DFT results

Compound; Symmetry; Theory; DOS near EF (about ±0.2 eV) [states/eV per atom]; Fermi-surface average of vF [10⁵ m/s]; Hill-averaged shear modulus GH [GPa]; Young's modulus E in the Hill approximation [GPa]; C11 [GPa]; C12 [GPa]
TaPtCuZn; F4̄3m; PBEsol; 0.332; 2.931; 26.92; 77.43; 208.9; 208.1